formula; space group; theory; result
B1 La1 Ni2 Ru1; No. 123; r2SCAN meta-GGA; "interband ε2 (3 eV) 17; interband ε2 (5 eV) 10"
In3 Pt4 Si1 Y2; No. 115; r2SCAN meta-GGA; "interband ε2 (0.5 eV) 60; interband ε2 (0.75 eV) 47; interband ε2 (1 eV) 46; interband ε2 (1.25 eV) 30; interband ε2 (1.5 eV) 21; interband ε2 (2 eV) 14"
YCu; Pm-3m; r2SCAN meta-GGA; "interband ε2 (3 eV) 6.4; interband ε2 (5 eV) 8.7"
Rh1 Ta8; No. 139; r2SCAN meta-GGA; "interband ε2 (3 eV) 15; interband ε2 (5 eV) 13"
Ag1 Bi1 Li2; No. 216; r2SCAN meta-GGA; "interband ε2 (3 eV) 15; interband ε2 (5 eV) 6.0"
Sb1 Y5 Zn2; No. 140; r2SCAN meta-GGA; "interband ε2 (3 eV) 7.5; interband ε2 (5 eV) 6.8"
HfCuSi; Pnma; r2SCAN meta-GGA; "interband ε2 (0.5 eV) 37; interband ε2 (0.75 eV) 32; interband ε2 (1 eV) 29; interband ε2 (1.25 eV) 23; interband ε2 (1.5 eV) 18; interband ε2 (2 eV) 19"
N1 Ti1 Zr1; No. 59; r2SCAN meta-GGA; "interband ε2 (0.5 eV) 38; interband ε2 (0.75 eV) 28; interband ε2 (1 eV) 21; interband ε2 (1.25 eV) 21; interband ε2 (1.5 eV) 26; interband ε2 (2 eV) 22"
Hf6 Mg1 Zr1; No. 38; r2SCAN meta-GGA; "interband ε2 (3 eV) 18; interband ε2 (5 eV) 5.4"
La3Ni7Ru2; R-3m; r2SCAN meta-GGA; "interband ε2 (3 eV) 17; interband ε2 (5 eV) 8.4"
Ca1 Ga2 Mg4; No. 65; r2SCAN meta-GGA; "interband ε2 (3 eV) 9.9; interband ε2 (5 eV) 2.7"
La2 Pt1 Se1; No. 166; r²SCAN+rVV10; "interband ε2 (3 eV) 4.1; interband ε2 (5 eV) 7.9"
Cr1 Ta1 Ti1; No. 74; r2SCAN meta-GGA; "interband ε2 (3 eV) 20; interband ε2 (5 eV) 12"
ZrVPd6; P4/mmm; r2SCAN meta-GGA; "interband ε2 (0.5 eV) 26; interband ε2 (0.75 eV) 24; interband ε2 (1 eV) 16; interband ε2 (1.25 eV) 17; interband ε2 (1.5 eV) 28; interband ε2 (2 eV) 40"
Ag2 Mg2 Sc1; No. 65; r2SCAN meta-GGA; "interband ε2 (3 eV) 11; interband ε2 (5 eV) 2.4"
Cu5 Ga1 Zn7; No. 44; r2SCAN meta-GGA; "interband ε2 (0.5 eV) 98; interband ε2 (0.75 eV) 102; interband ε2 (1 eV) 95; interband ε2 (1.25 eV) 67; interband ε2 (1.5 eV) 48; interband ε2 (2 eV) 25"
Zr2Pt2Cu2InAl; P-4m2; r2SCAN meta-GGA; "interband ε2 (3 eV) 13; interband ε2 (5 eV) 14"
Al1 Fe3 Ga1; No. 166; r2SCAN meta-GGA; "interband ε2 (0.5 eV) 62; interband ε2 (0.75 eV) 40; interband ε2 (1 eV) 30; interband ε2 (1.25 eV) 29; interband ε2 (1.5 eV) 26; interband ε2 (2 eV) 24"
Ni7Ge8; P2/m; r2SCAN meta-GGA; "interband ε2 (0.5 eV) 65; interband ε2 (0.75 eV) 48; interband ε2 (1 eV) 35; interband ε2 (1.25 eV) 28; interband ε2 (1.5 eV) 27; interband ε2 (2 eV) 22"
Pd8 S1 Si2; No. 12; r2SCAN meta-GGA; "interband ε2 (0.5 eV) 79; interband ε2 (0.75 eV) 39; interband ε2 (1 eV) 23; interband ε2 (1.25 eV) 22; interband ε2 (1.5 eV) 21; interband ε2 (2 eV) 19"
ScNb2Mn3; P4/mmm; r2SCAN meta-GGA; "interband ε2 (3 eV) 13; interband ε2 (5 eV) 9.9"
PtTe; R-3m; r²SCAN+rVV10; "interband ε2 (0.5 eV) 25; interband ε2 (0.75 eV) 18; interband ε2 (1 eV) 16; interband ε2 (1.25 eV) 21; interband ε2 (1.5 eV) 21; interband ε2 (2 eV) 24"
Mg1 Pd2 Sr2; No. 43; r2SCAN meta-GGA; "interband ε2 (3 eV) 6.5; interband ε2 (5 eV) 3.3"
AuGeSi; Pmm2; r2SCAN meta-GGA; "interband ε2 (0.5 eV) 4.6; interband ε2 (0.75 eV) 9.9; interband ε2 (1 eV) 8.3; interband ε2 (1.25 eV) 12; interband ε2 (1.5 eV) 18; interband ε2 (2 eV) 10"